Calculated properties

Within r2SCAN on r2SCAN+rVV10 geometries, a surface Si atom (bonded to 4 Ni and Si, and to C of the adsorbate; 0.2 Å above the adsorbate-free surface's top heavy atom) beside reacted ZnEt2 (split into C2H5Zn (on Ni and Si) and C2H5 (on Si)) on bare NiSi (010) substrate (Pnma axes, b < a, c) (areal coverage of 0.44 per square nanometer) (remark: the thin slab distorts; the surface is metastable, as it has a lower form; other products may be lower) is found to have a ground-state Bader charge of Si of 0.95 e and a Bader charge of Si with the core hole (hole charge included) of -0.01 e.
The reaction P=O + NH3 → P(NH2)-OH of one molecule with one P=O bond in P2O5-SiO2 glass with an atomic ratio Si:P of 8:1 (model composition Si32P4O74) (at an individual P=O group chosen for a low-lying transition state, bond distance 1.45 Å, target P bearing 4 O, the group's O linked to 1 P) was studied in r2SCAN+rVV10 (remark: this method missed its lab check on reaction energies; the glass is a bond-switching model), where its E(product) − E(empty glass) − E(free molecule) equals 0.35 eV.
Within r2SCAN ΔSCF, a Ga atom (neighbours O at 1.83, 1.85, 1.85 and 1.90 Å; nearest metal Ga at 3.02 Å) in amorphous phase of In-Ga-Zn-O with 1:1:2 cation stoichiometry (quenched structure 5, no defects) (remark: not checked against measurements; a learned potential made the glass) is found to have a Ga 2p core-level shift (CLS) from the mean Ga binding energy in the pristine film of 0.20 eV.
The band of the up-and-down vibration of H bonded to three Ru (one mode per cell) at the reacting site before the step F* + H* → HF (earlier: HF dissociates at a bond to H) on clean Ru(0001) surface (in-plane cell area of 1.0 nm²) was studied in rev-vdW-DF2 (remark: not checked against measurements), where its IR band intensity per simulation cell (electric field along the surface normal) equals 0.4 km/mol.
A defect pair of substitutional zirconium on the indium site and substitutional nitrogen on the oxygen site in cubic In2O3 (charge 0, on the In site with 6 O at 2.13 to 2.23 Å, atom: In with 1 N at 2.13 Å and 5 O at 2.16 to 2.26 Å, 2.1 Å from the defect) was studied in r²SCAN, where its ground-state Bader charge of In equals 1.87 e and its In Bader charge variation ΔQ with respect to the perfect lattice equals -0.06 e.
the metathesis reaction BCl3 + AlI3 → BCl2I + AlClI2 in the gas phase was studied in transition-state theory with Eckart tunneling on ωB97M-V//ωB97X-D3(BJ) (remark: not checked against measurements; overstated, as the saddle lies below the reactants), where its log10 of the per-collision reaction probability at 100 °C in the high-pressure limit equals -4.6, its log10 of the per-collision reaction probability at 200 °C in the high-pressure limit equals -4.8, its log10 of the per-collision reaction probability at 300 °C in the high-pressure limit equals -4.9 and its log10 of the per-collision reaction probability at 400 °C in the high-pressure limit equals -4.9.
Within r2SCAN+rVV10, planar-constrained hexagonal h-AlN with 6.25% of the cations replaced by B (σ = 0, single SQS configuration, Al45B3N48) (remark: not checked against measurements) is found to have a ΔE vs. wurtzite (B4) of 264.8 meV per formula unit.
one Rh atom on an ideal, vacancy-free GaS ML membrane (freestanding) (adatom at its adsorption site, supercell with 64 sheet atoms) was studied in HSE06+rVV10 on r2SCAN+rVV10 geometries, where its E_HOMO − E_vac (atom side) equals -5.98 eV and its LUMO energy relative to the vacuum level on the atom's side equals -4.11 eV.